First-principles data

Calculations on Zn substituting for Cu in ZrCuGaGe in P4/nmm (1 in 8) with r²SCAN yield a mean density of states in a window of roughly ±0.4 eV centred on EF of 0.460 states/eV per atom.
With PBEsol, we obtain for a neutral rhodium-on-manganese antisite in tetragonal MgMn2Rh3 in P4/mmm, tetragonal (24 atoms per supercell, pure elements as reference) a formation enthalpy of 1.03 eV.
With r²SCAN, we obtain for the (100) facet of orthorhombic ordered In0.5Al0.5As0.5Sb0.5 in Pmmn, orthorhombic (12.5 Å thick film) (remark: doubtful: it includes the strain energy of another functional's geometry) an E_surf of 0.29 J/m².
Calculations on the (110) facet of tetragonal BaCuBi in I41md, tetragonal (10.0 Å thick film) with HISS (remark: doubtful: it includes the strain energy of another functional's geometry) yield an E_surf of 0.50 J/m².
With HSEsol, we obtain for monoclinic titanium tritelluride in P21/m, monoclinic a mean density of states in a window of roughly ±0.4 eV centred on EF of 0.257 states/eV per atom.
With BEEF-vdW, we obtain for indium replacing silver (next to 10 Ag and 2 Au) in trigonal Au2Ag7 in P-31m, trigonal (substitution level 1/21) (remark: doubtful) a mean density of states in a window of roughly ±0.4 eV centred on EF of 0.309 states/eV per atom.
Calculations on monoclinic Sr2AlGeAs in P21/m, monoclinic with r²SCAN yield a calculated band gap Eg of 0.37 eV.
With r²SCAN, we obtain for monoclinic Mo2Ir3Pt3 in Pm, monoclinic a mean density of states in a window of roughly ±0.4 eV centred on EF of 0.951 states/eV per atom and a mixing energy relative to MoIr3 and MoPt3 in the P63/mmc structure of 73.63 meV/atom.
With r2SCAN+SOC, we obtain for 1T-vanadium disulfide a mean density of states in a window of roughly ±0.4 eV centred on EF of 0.572 states/eV per atom, a maximum spin magnetic moment on a single atom of 1.152 Bohr magnetons and a maximum absolute local orbital moment of 0.017 Bohr magnetons.
Calculations on a (001) film of Nb2Co7 (approx. thickness 12 Å, Cu instead of the outermost Co) with HSE06 yield a calculated band gap Eg of 0.00 eV.
Calculations on Ni substituting for Si in Ir2Si in Pnma (1 in 8) with r2SCAN+rVV10 yield a mean density of states in a window of roughly ±0.4 eV centred on EF of 0.551 states/eV per atom.
With rev-vdW-DF2, we obtain for a sheet of orthorhombic ZrSnTe4 in Cmc21, orthorhombic (1-layer-thick film) a cleavage energy of 0.36 J/m².